HSE06 on r2SCAN geometries predicts that an O atom (bonded to 2 In and 1 Ga; 2.23 Å from the defect) at an O vacancy (charge +2; the missing O was bonded to 2 In, 1 Ga and 1 Zn; nearest metals Ga at 2.0 Å, Zn at 2.0 Å, In at 2.2 Å, In at 2.7 Å and In at 2.8 Å) in amorphous InGaZnO$_{4}$ with a low mass density of 5.53 g cm⁻³ (remark: such values missed their lab check; a learned potential made the glass) has a C_Q(¹⁷O) of 7.02 MHz.